Calculated properties

* Li3MnPt4Sn4 in P-43m: DFT-r2SCAN (remark: not the ground state) formation energy from the elements -0.58 eV atom⁻¹
* ordered InAs0.4Sb0.6 in C2/m: HSE12s calculated bandgap 0.00 eV [observed: InAs0.4Sb0.6 (alloy, F-43m): optical gap 0.1 eV (298 K, approximate composition of gap minimum; may be raised by Moss-Burstein shift, optical absorption)]
* In5Ga3Te3Se5 in P1: r2SCAN+D3(BJ) unit cell dimension a 4.035 angstrom, lattice constant b 7.017 angstrom, lattice constant c 17.40 angstrom
* In5NAs3Sb in R3m, Sb-site Te, 1 in 4: HSEsol density of states within about 0.4 eV of the Fermi energy 0.054 states/eV per atom
* FeNi5Ga2 in I4/mmm: DFT-HSE06 calculated bandgap 0.00 eV
* Ba2TiRuO6 in P4/mmm, O-site P (next to 2 Ru), 1 in 18: DFT-r2SCAN substitution energy E_sub 4.52 eV
* tantalum disulfide (TaS2) in R-3m, S-site Br (site 2 of 2), 1 in 16: DFT-r2SCAN (remark: doubtful: it includes the strain energy of another functional's geometry) substitution energy E_sub 0.21 eV
* Hg2ZnSeTe2 in Cm, (010) surface, 4.4 Å film: DFT-PBEsol conduction band minimum below the vacuum level 3.71 eV
* L12 PtNi3 in Pm-3m, Ni-site Ta, 1 in 24: DFT-PBEsol density of states within about 0.4 eV of the Fermi energy 1.499 states/eV per atom, spin polarisation near the Fermi level -41.86 %, net spin magnetisation per cell 14.51 μB, largest atomic spin magnetic moment 0.687 μB
* TiNbAu in P4/nmm, (001) surface, 9.2 Å film: DFT-HSE06 (remark: doubtful: it includes the strain energy of another functional's geometry) E_surf 1.52 J m⁻²
* bct tin in I4/mmm, (101) surface, 15.4 Å film: DFT-HSE06 (remark: doubtful: it includes the strain energy of another functional's geometry) E_surf 0.39 J m⁻² [observed: Sn (I41/amd): mean surface energy 0.685 J/m² (in Sn vapour, wire stretching)]
* LaGaAl in P6_3/mmc, Ga-site Pb, 1 in 8: DFT-HSE06 substitution energy E_sub 0.33 eV